First-principles data

r²SCAN gives Y3FeGe3 (space group C2/m, #12) a total magnetic moment per atom of 0.00 Bohr magnetons per atom.